Computed values

Calculations on ScCI in C2/m with r2SCAN+rVV10 yield a sliding energy barrier of 1.11 meV Å⁻² and an interlayer sliding barrier (at the harder gap if there are two) of 1.11 meV Å⁻².